First-principles data

HSE06-D3(BJ)//r2SCAN+rVV10 gives the reaction O-H* + Ru(dmpd)2 → O-Ru(dmpd)* + Hdmpd (Ru(dmpd)2 = bis(2,4-dimethylpentadienyl)ruthenium) at a full inhibitor layer of (dimethylamino)trimethylsilane (bound by SiMe3(NMe2) + H* → SiC3H9* + C2H7N; 2.8 per nm²), less one molecule per cell, on OH-terminated amorphous SiO2 (4.1 OH nm⁻²) (1.45 nm² cell) (remark: not checked against measurements; one patch of a glass that a learned potential made; the slab has a lower form) a transition-state energy referenced to the reactants at infinite separation of 0.73 eV, a surface reaction barrier starting from the adsorbed state of 1.55 eV, an inhibitor-induced shift in transition-state energy (inhibited minus uninhibited surface, each at its best site) of 0.55 eV, an energy of the adsorbed products relative to the separated reactants of 0.39 eV and a ΔE_rxn (separated reactants → separated products) of 0.92 eV.